unmodified ZrO₂(001) in the monoclinic phase, ordered monolayer of the thiol C4H10S (R-SH → RS* + H*, R = butyl, H* on a surface anion), 3.73 molecules per nm², 1 per cell | r2SCAN+rVV10 on rev-vdW-DF2 geometries (remark: this kind of calculation missed its lab check; such changes were mostly too negative; the surface may rebuild to a lower form) | vacuum level shift ΔE_vac on coating, excluding band bending: -0.38 eV